{"compound": "bulk YF3 crystal", "space_group": "Pnma", "system": "etch reaction YF3(s) + HBr(g) → YF2Br(g) + HF(g)", "method": "HSE06-D3(BJ)//r²SCAN+rVV10", "remark": "only r2SCAN+rVV10 has a lab check's verdict", "overall reaction energy per atom removed [eV]": 4.37}
{"compound": "(100) HfF4 surface", "system": "reaction Hf* + 4 F* + 4 CH3COOH(g) → Hf vacancy + Hf(CH3COO)4(g) + 4 HF(g) at a top Hf atom (originally bonded to 6 F), periodic surface cell, 1.52 nm² in area", "method": "r²SCAN+rVV10", "remark": "this method missed its lab check on which materials etch", "overall reaction energy per atom removed [eV]": 3.88}
{"compound": "HfO2(-111) (monoclinic, fluorinated surface, 18.3 F/nm²)", "system": "reaction Hf* + 4 F* + 3 H(Me2amd)(g) → Hf vacancy + HfF(Me2amd)3(g) + 3 HF(g) (Me2amd = N,N'-dimethylacetamidinate) at a top Hf atom (originally bonded to 6 F; already out on the surface, 6.3 Å from its lattice site), with surface reconstruction, 1.31 nm² surface cell", "method": "ωB97M-V//r²SCAN+rVV10", "remark": "r2SCAN+rVV10 missed its lab check on which materials etch; the surface has many rebuilt forms, and lower ones may exist; the surface is metastable, as it has a lower form", "overall reaction energy per atom removed [eV]": 3.68}
{"compound": "bare (110) surface of rutile GeO2", "system": "reaction Ge* + 4 Hacac(g) → Ge vacancy holding 4 H + Ge(acac)4(g) at a top Ge atom (originally bonded to 5 O), periodic surface cell, 1.43 nm² in area", "method": "r²SCAN+rVV10", "remark": "this method missed its lab check on which materials etch; sensitive to the slab's thickness", "overall reaction energy per atom removed [eV]": -1.14}